Calculated properties

At the r²SCAN level, TiNiGa [P-6m2] shows a field gradient Vzz (Ti) of -4.68 ×10²¹ V/m², a field gradient's asymmetry (Ti) of 0.00, a quadrupole coupling size (Ti) of 27.9 MHz, a highest NQR line (Ti) of 5.99 MHz, a field gradient Vzz (Ni) of 5.34 ×10²¹ V/m² and a field gradient's asymmetry (Ni) of 0.00.
According to HSE, Hf$_{2}$ZrGeO$_{8}$ [I$\bar{4}$2m, tetragonal] has a theoretical least direct gap of 6.09 eV, a theoretical band gap with spin-orbit coupling of 5.99 eV and a theoretical least direct gap with spin-orbit coupling of 6.09 eV.
According to r2SCAN+rVV10, K$_{2}$MgNp$_{2}$S$_{6}$ [C2/m, monoclinic] has a hole mass (at 5° from a) of 6.2 m_e and a hole mass (at 5° from the normal to the ab plane) of 48 m_e.
According to r2SCAN+rVV10, TlCuI$_{2}$Br$_{6}$ [P$\bar{1}$, triclinic] has a mean Bader basin volume (Tl) of 25.5 Å³, a mean Bader basin volume (Cu) of 13.0 Å³, a mean Bader basin volume (I) of 37.1 Å³ and a mean Bader basin volume (Br) of 33.4 Å³.
According to r²SCAN, Sr2OsO5 [Pnma] has a volume of 13.5 Å³ per atom.
At the r²SCAN level, Sr$_{3}$CaRhO$_{6}$ [R$\bar{3}$c, rhombohedral] shows a quadrupole coupling size (Ca) of 5.75 MHz, a highest NQR line (Ca) of 1.23 MHz, a field gradient Vzz (Rh) of -16.8 ×10²¹ V/m², a field gradient's asymmetry (Rh) of 0.20, a field gradient Vzz (O) of 9.36 ×10²¹ V/m² and a field gradient's asymmetry (O) of 0.11.
According to r²SCAN, Ir5Pd [Cmmm] has a plasma frequency of 7.08 eV, a rms Fermi velocity of 5.17 ×10⁵ m/s, a resistivity times mean free path of 5.50 ×10⁻¹⁶ Ω m², a lowest plasma frequency of 6.04 eV, a highest plasma frequency of 7.76 eV and a resistivity times mean free path along best axis of 4.73 ×10⁻¹⁶ Ω m².
At the GW (G₀W₀@r2SCAN) level, CdBeSe$_{2}$ [Pmc2$_{1}$, orthorhombic] shows a theoretical band gap of 2.89 eV.
According to r²SCAN, Rh3Zn2Ga [P-3m1] has an electrons per atom (filled shells, Rh 4d) of 8.6, a band centre from the Fermi level (filled shells, Rh 4d) of -2.20 eV, an electrons per atom (filled shells, Zn 3d) of 10, a band centre from the Fermi level (filled shells, Zn 3d) of -6.89 eV, an electrons per atom (filled shells, Ga 4s) of 1.2 and a band centre from the Fermi level (filled shells, Ga 4s) of -7.25 eV.
Measurements on DyAgTe2 (P-421m) find a density of 7.5 g/cm³ (tetragonal, AgGdTe2 type, X-ray). At the r2SCAN+rVV10 level, DyAgTe2 [P-421m] shows a shear modulus of 23.8 GPa, a Young's modulus of 61.3 GPa, a Poisson ratio of 0.29, a density of 7.52 g/cm³, a hydrostatic bulk modulus of 48.2 GPa and a universal anisotropy index of 0.77.
At the r2SCAN+rVV10 shifted to the HSE06 gap level, K2Li2PuSe4 [C2/m] shows a refractive index at 589 nm (at 13° from c) of 2.53, a refractive index at 589 nm (at 33° from a) of 2.69 and a refractive index at 589 nm (along b) of 2.84.
According to r²SCAN, SrAuIn$_{2}$ [Cmcm, orthorhombic] has a nearest neighbours (Au–In) of 2.87 Å and a nearest neighbours (Sr–Au) of 3.22 Å.